Simulation summary

Ni2NaKO4 (P1) was studied in r2SCAN+U, where its calculated band gap E_g equals 1.4 eV.
Within HSE06, ScSbS3 (Pnma) is found to have a calculated band gap E_g of 0.9 eV.
Within r2SCAN, MgAl2Nb4O10 (Pnnm) is found to have a calculated band gap E_g of 1.3 eV.
Y2W3O12 (P21/c) was studied in r2SCAN, where its calculated band gap E_g equals 4.1 eV.
SnYKS4 (P-1) (start: r²SCAN) was studied in GW (G0W0@r2SCAN), where its calculated band gap E_g equals 3.2 eV.
RbNaAl2Te4 (P4/mcc) was studied in r2SCAN+rVV10, where its calculated band gap E_g equals 1.9 eV.
Within HSE06, PbGeTeS (R3m) is found to have a calculated band gap E_g of 1.0 eV.
Within HSE06, Y2CaS4 (Fd-3m) is found to have a calculated band gap E_g of 3.5 eV.
Within HSE06, ordered Ga0.25Al0.75Se (P3m1) is found to have a calculated band gap E_g of 2.4 eV.
HfO2 (Pbcn) was studied in DD-r2SCANH with spin-orbit coupling, where its calculated band gap E_g equals 7.4 eV. Experimentally, HfO2 (phase not stated) has a band gap of 6.0 eV (gate dielectric).
Within rev-vdW-DF2, SbTe5 (P2/m) is found to have a calculated band gap E_g of 0.0 eV.
NiK2F6 (R-3m) was studied in HSE06, where its calculated band gap E_g equals 4.3 eV.
Within r2SCAN, Fe2Co2AlB4 (Immm) is found to have a calculated band gap E_g of 0.0 eV.
Within HSE06, AlLiSiS4 (C222_1) is found to have a calculated band gap E_g of 3.9 eV.
In4ZnMgGe2N8 (P-4) was studied in r2SCANh, where its calculated band gap E_g equals 1.6 eV.
Within r2SCAN, AgBa8P5 (P222_1) is found to have a calculated band gap E_g of 0.9 eV.
Within HSE06+D3, BiAgO2 (Pca2_1) is found to have a calculated band gap E_g of 2.1 eV.
tangeite CaCuVO5H was studied in HSE06, where its calculated band gap E_g equals 3.7 eV.
Within r2SCAN+U, Cu2K4O3 (P-1) is found to have a calculated band gap E_g of 1.5 eV.
wurtzite MgO (P6_3mc) was studied in HSE06, where its calculated band gap E_g equals 5.2 eV. In experiments on MgO (rocksalt, Fm-3m), the band gap is 7.77 eV (300 K).
Re3CN (P63mc) was studied in r2SCAN, where its calculated band gap E_g equals 0.0 eV.
Sn2CuLiTe2Se (R3m) was studied in HSE06, where its calculated band gap E_g equals 0.8 eV.
SiN (P63/mmc) was studied in HSE06+D3, where its calculated band gap E_g equals 1.9 eV.
Sr2SbI (R-3m) was studied in HSE06, where its calculated band gap E_g equals 1.7 eV.